At the HSE06 on r2SCAN geometries level, a Zn atom (bonded to 4 O at 1.94 to 2.04 Å) in amorphous oxide of Ga and Zn in the atomic ratio 1:5 (defect-free, quenched sample 1) (remark: such values missed their lab check; a learned potential made the glass) shows a ⁶⁷Zn quadrupole coupling constant (C_Q) of 13.3 MHz.